Formula & System & Theory & Remark & Result \\
\hline
In-Ga-O in the amorphous phase (In:Ga at. ratio 1:2) & O atom (bonded to 1 In and 2 Ga; 2.60 Å from the defect) at an O vacancy holding one H (charge -1; as H on metal; the missing O was bonded to 1 In and 3 Ga; nearest metals Ga at 1.4 Å, Ga at 2.0 Å, Ga at 2.3 Å, In at 3.1 Å and Ga at 3.3 Å) & LAK on r²SCAN geometries & such values missed their lab check; a learned potential made the glass; metals trap two of the electrons, and in HSE06 such forms are almost never as stable as charge +1 & nuclear quadrupole coupling constant C_Q of ¹⁷O 3.99 MHz \\
amorphous WO$_3$ network & reaction W-O + H2 → W-H + H-O of one molecule with one W-O bond, at one 2.02 Å bond picked as typical, with the attacked W bonded to 5 O, and the leaving O to 2 W at an angle of 170° to the bond & r²SCAN on r²SCAN+rVV10 geometries & barely checked against measurements; a learned potential made the glass; its cells are open ones, with large voids; probably about 0.2 eV too low, to judge by coupled cluster on molecules; the search is unsure in glasses with a metal; reducing the cations instead may be far more favourable; the attacked bond doesn't fully break & saddle-point energy (isolated molecule + pristine glass taken as zero) 1.85 eV; barrier height from the molecule's lowest-energy configuration adjacent to the bond 1.90 eV \\
the reaction HI* → H* + I* on Ru(0001) precovered with 1.9 (MeCp) per nm² & 1.59 nm² cell & RPBE//rev-vdW-DF2 & not checked against measurements & ΔE$_{rxn}$ (species adsorbed separately) -2.24 eV \\
baddeleyite-type hafnium dioxide & F–Sr complex (F$_\text{O}$–Sr$_\text{Hf}$), charge 0, spin 1/2, on the O site with 3 Hf at a mean 2.08 Å, about C1 symmetry, nucleus: O with 1 O at 2.09 Å and 4 Hf at 2.19 to 2.43 Å, 2.09 Å from the atom with the most spin & r²SCAN on HSE06 geometries & this charge is never the stable one; in a test radical the isotropic part was over 25% off the all-electron value & Fermi contact hyperfine coupling a$_{iso}$ of ¹⁷O -97.3 MHz; anisotropic ¹⁷O hyperfine coupling constant b (A∥ = a + 2b) -65.2 MHz \\